{"formula": "diamond cubic Si", "sg": "Fd-3m", "case": "Au on Si's site next to Bi on Si's site, net spin 0 μB at charge 0 and 1 μB at charge -1", "xc": "HISS + one-dimensional multiphonon theory with HSE06 coupling", "remark": "the spin is unsure; other routes probably dominate; such values missed their lab check badly, and real capture can be far faster", "direct multiphonon electron capture cross-section at 300 K, charge state 0 [cm²]": 4.9e-21}
{"formula": "non-crystalline Si3N4 functionalized with NH2 at 4.3 groups/nm² and NH at 4.3 groups/nm²", "case": "C atom (in a molecule with no bond to the surface; bonded to 3 F and C; one of 2 alike) of intact adsorbed hexafluoroacetylacetone (enol), adsorbed at a surface density of 0.86 × 10¹⁴ per cm²", "xc": "r²SCAN ΔSCF on r²SCAN+rVV10 geometries", "remark": "not checked against measurements; one small patch, and a learned potential made the glass; the surface is metastable, as it has a lower form; at best metastable, as a reacted form is lower", "initial-state part of the C 1s shift (relative to C bonded to 3 F and C in gaseous Hhfac, a mean over 2 such atoms) [eV]": -0.57}
{"formula": "cubic RhAl", "sg": "Pm-3m", "case": "diffusion of interstitial Ar", "xc": "RPBE on rescaled r²SCAN geometries", "remark": "not checked against measurements; the small cell strains the interstitial, raising its energy; the small cell strains the saddle, raising its energy; a lower path may have been missed", "migration barrier for 3D diffusion without ZPE correction [eV]": 0.18, "energy barrier to diffusion in 3D with zero-point vibrational energy from r2SCAN [eV]": 0.17}
{"formula": "amorphous In-Zn mixed oxide with a molar In-to-Zn ratio of 2:1", "case": "O atom (of a hydroxyl; neighbours In at 2.22 Å (which has 6 O), In at 2.25 Å (6 O), In at 2.37 Å (6 O); H at 0.983 Å; 0.98 Å from the defect) at interstitial H (charge +1; as a hydroxyl; nearest metals In at 2.7 Å, In at 2.8 Å, Zn at 2.8 Å, In at 2.9 Å and In at 3.1 Å)", "xc": "DFT-r2SCAN", "remark": "such values missed their lab check; a learned potential made the glass", "¹⁷O quadrupolar coupling constant C_Q [MHz]": -5.81, "EFG tensor asymmetry": 0.56}
{"formula": "hexagonal La2O3", "sg": "P-3m1", "case": "Co on La's site, charge -2, spin 1, about C1 symmetry, nucleus: La with 7 O at 2.33 to 2.99 Å, 3.43 Å from the atom with the most spin, mean of 2 alike", "xc": "r²SCAN on HSE06 geometries", "remark": "hardly checked against measurements for such a metal; the isotropic part lacks core polarization", "¹³⁹La Fermi contact hyperfine coupling [MHz]": -2.30, "anisotropic HF constant b of ¹³⁹La (defined by A∥ = a + 2b) [MHz]": -0.28}
{"formula": "monoclinic HfO2", "case": "Mg–Ta defect pair (Mg_Hf–Ta_Hf), charge -2, spin 1/2, about C1 symmetry, nucleus: Ta with 7 O at 1.98 to 2.25 Å, part of the defect and with the most spin", "xc": "DFT-HSE06", "spin density integrated over the atom's Voronoi cell [electrons]": 0.672, "s contribution to the site's PAW-sphere spin magnetisation [electrons]": 0.084, "local p-channel spin population (PAW-sphere projection) [electrons]": 0.001, "d contribution to the site's PAW-sphere spin magnetisation [electrons]": 0.666, "f-orbital spin population in the atom's PAW sphere [electrons]": 0.001}
{"formula": "amorphous Ga2O3 (a-Ga2O3)", "case": "Ga atom (bonded to 4 O; 3.08 Å from the defect) at an O vacancy holding one H (charge -1; as H on metal; the missing O was bonded to 3 Ga; nearest metals Ga at 1.4 Å, Ga at 1.5 Å, Ga at 2.6 Å, Ga at 2.8 Å and Ga at 3.4 Å)", "xc": "DFT-r2SCAN", "remark": "not checked against measurements; a learned potential made the glass; the structure isn't a minimum in HSE06; metals trap two of the electrons; without the cell's charged background, about 0.2 eV higher per unit of positive charge; with the core hole its sign may differ", "initial-state Ga 1s core-level binding energy shift relative to the Ga average in the defect-free film [eV]": 0.18, "initial-state chemical shift of the Ga 1s XPS binding energy from the same atom's defect-free value [eV]": -0.19}
{"formula": "amorphous HfO2 on amorphous InGa3Zn2O8", "case": "added N atom (bonded to 2 Ga at 1.90 to 1.99 Å, 1 Zn at 1.95 Å and 1 Hf at 2.39 Å; 0.7 Å into the amorphous InGa3Zn2O8 from the interface) at an O vacancy with 2 N in place of 2 O beside it (charge 0; 0.2 Å into the amorphous InGa3Zn2O8 from the interface) in a stack", "xc": "PBEsol ΔSCF on HSE06 geometries", "remark": "atoms' shifts narrowly missed their lab check; one small model of the interface; includes a wider rearrangement of the stack; atoms move off their sites", "N 1s BE vs. amorphous InGa3Zn2O8 VBM (calibrated to one measured line) [eV]": 395.45}
{"formula": "the reaction Ru(CO)5* → Ru(CO)4* + CO* on Al-terminated RuAl(100) precovered with 6.2 CO per nm²", "case": "1.61 nm² cell", "xc": "harmonic transition-state theory on optB88-vdW//rev-vdW-DF2", "remark": "the same calculation in rev-vdW-DF2 missed its lab check on clean surfaces' barriers; any barrier to entering the layer is left out; may be too fast, as any rise to the separated fragments isn't counted", "log10 of the reactive sticking coefficient at 300 °C, neglecting site blocking by the layer": 0.0}
{"formula": "supported In_5 cluster on bare TaC(100)", "case": "minimum-energy piled-up or vertical arrangement", "xc": "r²SCAN+rVV10", "r_min(In-In) within the cluster [Å]": 3.04, "distance to the nearest surface C atom [Å]": 2.38, "Bader charge transfer from the cluster to the support (positive when the cluster loses electrons) [e]": 0.48, "cluster net spin magnetic moment from Hirshfeld analysis [Bohr magnetons]": 0.0, "cluster–support adhesion energy, E_adh (gas-phase cluster fixed in the adsorbed geometry as reference, positive for binding) [eV]": 6.98}
{"formula": "the reaction TiCpNCl3* → TiCpCl3* + N* on N/Ti-terminated TiN(100)", "xc": "r²SCAN+rVV10//rev-vdW-DF2", "remark": "the same calculation in rev-vdW-DF2 missed its lab check; no saddle was found on the path", "barrier along the proposed path, relative to the adsorbed reactant [eV]": 2.72}
{"formula": "the reaction Ru(cod)(CO)3* → Ru(CO)3* + cod* on Ru(0001) precovered with 7.5 NH per nm²", "case": "1.59 nm² cell, cod: 1,5-cyclooctadiene", "xc": "harmonic transition-state theory on rev-vdW-DF2", "remark": "this method missed its lab check on clean surfaces' barriers; the layer has a lower arrangement that the search missed; only an estimate, as no saddle converged; may be too fast, as any rise to the separated fragments isn't counted", "log10 of the reactive sticking coefficient at 300 °C, neglecting site blocking by the layer": 0.0}
{"formula": "GaN", "case": "Ca–In defect pair (Ca_Ga–In_Ga), charge +1, spin 1, about Cs symmetry, nucleus: Ga with 4 N at 1.93 to 1.96 Å, 1.96 Å from the atom with the most spin, mean of 2 alike", "xc": "DFT-HSE06", "remark": "the isotropic part lacks core polarization", "smallest-magnitude principal value of the ⁶⁹Ga hyperfine tensor [MHz]": -48.3, "⁶⁹Ga A-tensor eigenvalue of intermediate magnitude [MHz]": -50.5, "largest-magnitude principal value of the ⁶⁹Ga hyperfine tensor [MHz]": -51.7}
{"formula": "GaP", "case": "N–Zn defect pair (N_P–Zn_Ga), lowest-energy configuration for each charge state", "xc": "DD-r²SCAN", "remark": "not checked against measurements", "lowest eigenvalue of the elastic dipole tensor in charge state -1, with the Fermi level at the VBM (positive for lattice expansion) [eV]": -12.9, "middle eigenvalue of the elastic dipole tensor, charge state -1, EF at the valence band maximum (positive for lattice expansion) [eV]": -12.9, "maximum principal elastic dipole, charge -1, EF − E_VBM = 0 (positive for expansion) [eV]": -11.7}
{"formula": "amorphous Ga-Zn mixed oxide with a molar Ga-to-Zn ratio of 1:2", "case": "O atom (of a hydroxyl; neighbours Zn at 1.93 Å (which has 4 O), Zn at 1.97 Å (3 O); H at 0.971 Å; 0.97 Å from the defect) at interstitial H (charge -1; as a hydroxyl; nearest metals Zn at 2.4 Å, Zn at 2.5 Å, Zn at 2.6 Å, Zn at 2.6 Å and Ga at 3.2 Å)", "xc": "HSE06 on r²SCAN geometries", "remark": "such values missed their lab check; a learned potential made the glass; metals trap two of the electrons, and in HSE06 such forms are almost never as stable as charge +1; includes a lasting rearrangement of the glass", "¹⁷O quadrupolar coupling constant C_Q [MHz]": -6.76, "EFG tensor asymmetry": 0.36}
{"formula": "tetragonal ordered Ga0.5Al0.5Sb", "sg": "P-4m2", "case": "H atom occupying a Sb lattice site, atomically ordered alloy", "xc": "r²SCAN+rVV10 with HSE06 band edges", "minimum stable charge q_min [e]": -2}